Computed values

The (100) surface of Pt4Si (space group P4/nmm) (3.9 Å film) was studied in HSEsol (remark: doubtful), where its density of states within about 0.2 eV of the Fermi energy equals 0.418 states/eV per atom.

A (001) film of FeCoNi (about 11 Å thick (on the ordered crystal's own axes), with Cu for the outermost Fe) was studied in HISS (remark: doubtful: the cells may be in different spin or electronic states, so their differences needn't come from the stated change), where its density of states within about 0.2 eV of the Fermi energy equals 0.232 states/eV per atom and its spin polarization ratio near the Fermi energy equals -19.50 %.

NbS2 (space group R3m) was studied in PBEsol, where its density of states within about 0.2 eV of the Fermi energy equals 0.661 states/eV per atom.

Within PBEsol, the (100) facet of LaAg₃Al (space group I4mm, #107) (6.4 Å film) (remark: doubtful) is found to have a density of states within about 0.2 eV of the Fermi energy of 0.769 states/eV per atom.

LaRhAsF (space group P4/nmm, #129) was studied in r2SCAN, where its density of states within about 0.2 eV of the Fermi energy equals 0.432 states/eV per atom.

Co₇Ga₃ (space group C2/m, #12) was studied in r2SCAN, where its density of states within about 0.2 eV of the Fermi energy equals 0.492 states/eV per atom, its spin polarization ratio near the Fermi energy equals -34.39 % and its max. atomic spin moment m_s equals 2.189 Bohr magnetons.

A sheet of TaSnPtS₆ (space group Cm, #8) (2 layers) was studied in r2SCAN+rVV10, where its density of states within about 0.2 eV of the Fermi energy equals 0.398 states/eV per atom.

Within vdW-DF3-opt1, V₃C₂ (space group Cmcm, #63) is found to have a density of states within about 0.2 eV of the Fermi energy of 0.486 states/eV per atom.